DFT results

C16H12CdN2O8 in P2/c by r2SCAN+rVV10 → mean Bader basin volume (N) 10.2 Å³, mean Bader basin volume (H) 5.4 Å³, mean Bader basin volume (Cd) 16.4 Å³, mean Bader basin volume (C) 8.5 Å³, mean Bader basin volume (O) 17.5 Å³
ZnFeY3 in C2/m by r²SCAN → mean Bader basin volume (Y) 21.8 Å³, mean Bader basin volume (Fe) 27.1 Å³, mean Bader basin volume (Zn) 32.9 Å³
C2H9AgN2O2 in P21/c by r2SCAN+rVV10 → mean Bader basin volume (Ag) 22.9 Å³, mean Bader basin volume (C) 7.8 Å³, mean Bader basin volume (O) 15.8 Å³, mean Bader basin volume (N) 15.5 Å³, mean Bader basin volume (H) 4.0 Å³
Ga7Ir2Mg3 in C2/c by r²SCAN → mean Bader basin volume (Mg) 6.5 Å³, mean Bader basin volume (Ir) 27.1 Å³, mean Bader basin volume (Ga) 19.4 Å³
Bi3SeCl7 in P3m1 by r2SCAN+rVV10 → mean Bader basin volume (Bi) 21.3 Å³, mean Bader basin volume (Se) 34.8 Å³, mean Bader basin volume (Cl) 33.4 Å³
SnCs2P4O13 in P-1 by r²SCAN → mean Bader basin volume (Cs) 36.7 Å³, mean Bader basin volume (Sn) 9.5 Å³, mean Bader basin volume (P) 2.9 Å³, mean Bader basin volume (O) 17.1 Å³
CrTl3Sb2Te6 in C2/m by r2SCAN+rVV10 → mean Bader basin volume (Tl) 31.5 Å³, mean Bader basin volume (Cr) 12.9 Å³, mean Bader basin volume (Sb) 25.3 Å³, mean Bader basin volume (Te) 36.9 Å³
C22H14Cl2F4N6O2Zn in C2 by r2SCAN+rVV10 → mean Bader basin volume (F) 15.3 Å³
Zn2YbSb2 in P-3m1 by r2SCAN+rVV10 → mean Bader basin volume (Yb) 17.9 Å³, mean Bader basin volume (Zn) 17.2 Å³, mean Bader basin volume (Sb) 35.3 Å³
MgP2 in P21/c by r²SCAN → mean Bader basin volume (Mg) 7.2 Å³, mean Bader basin volume (P) 31.1 Å³
Ir4ZrY3 in P4/mmm by r²SCAN → mean Bader basin volume (Y) 13.8 Å³, mean Bader basin volume (Zr) 12.3 Å³, mean Bader basin volume (Ir) 25.5 Å³
NiCo5Te8 in F-43m by r²SCAN → mean Bader basin volume (Ni) 16.3 Å³, mean Bader basin volume (Co) 12.8 Å³, mean Bader basin volume (Te) 27.2 Å³
SnCuYTeSe2 in Cmcm by r2SCAN+rVV10 → mean Bader basin volume (Y) 15.3 Å³, mean Bader basin volume (Cu) 14.5 Å³, mean Bader basin volume (Sn) 24.0 Å³, mean Bader basin volume (Te) 35.9 Å³, mean Bader basin volume (Se) 31.3 Å³
HfZrPdZn in P4mm by r²SCAN → mean Bader basin volume (Hf) 15.0 Å³, mean Bader basin volume (Zr) 16.4 Å³, mean Bader basin volume (Pd) 22.6 Å³, mean Bader basin volume (Zn) 19.1 Å³
Rb2Re3S6 in C2/c by r²SCAN → mean Bader basin volume (Rb) 26.3 Å³, mean Bader basin volume (Re) 13.5 Å³, mean Bader basin volume (S) 26.7 Å³
InGaThCl6 in P-31c by r2SCAN+rVV10 → mean Bader basin volume (In) 31.9 Å³, mean Bader basin volume (Ga) 24.0 Å³, mean Bader basin volume (Th) 20.3 Å³, mean Bader basin volume (Cl) 35.6 Å³
Cd2TeSe in P-4m2 by r2SCAN+rVV10 → mean Bader basin volume (Cd) 23.4 Å³, mean Bader basin volume (Te) 43.4 Å³, mean Bader basin volume (Se) 35.5 Å³
CrV11B8 in P2/m by r²SCAN → mean Bader basin volume (V) 9.3 Å³, mean Bader basin volume (Cr) 10.8 Å³, mean Bader basin volume (B) 10.0 Å³
NbTi8 in I4/mmm by r²SCAN → mean Bader basin volume (Ti) 16.1 Å³, mean Bader basin volume (Nb) 27.9 Å³
PtRh2Ta2 in C2/m by r²SCAN → mean Bader basin volume (Ta) 13.2 Å³, mean Bader basin volume (Rh) 16.4 Å³, mean Bader basin volume (Pt) 18.7 Å³
Au2CuF12 in C2/c by r2SCAN+U → mean Bader basin volume (Cu) 8.8 Å³, mean Bader basin volume (Au) 11.3 Å³, mean Bader basin volume (F) 13.5 Å³
Cr2Ti3Si3 in P63/mcm by r²SCAN → mean Bader basin volume (Ti) 11.3 Å³, mean Bader basin volume (Cr) 11.0 Å³, mean Bader basin volume (Si) 17.9 Å³
Tl2VF6 in C2/m by r2SCAN+U → mean Bader basin volume (Tl) 26.6 Å³, mean Bader basin volume (V) 6.5 Å³, mean Bader basin volume (F) 13.9 Å³
PtCo2Cs2Se4 in Fmmm by r2SCAN+rVV10 → mean Bader basin volume (Cs) 35.4 Å³, mean Bader basin volume (Co) 14.6 Å³, mean Bader basin volume (Pt) 23.6 Å³, mean Bader basin volume (Se) 29.4 Å³